First-principles data

PBE+D3(BJ) predicts that HfTe₂ (P3̄m1, #164) has a lattice constant a of 3.883 Å, a lattice constant c of 6.559 Å, a density of 8.408 g/cm³, a mean distance to the nearest neighbour of 2.870 Å and a mean spacing of the layers of 6.559 Å. Experimentally, HfTe2 (P-3m1) has a = 3.951, c = 6.659 Å (CdI2 type).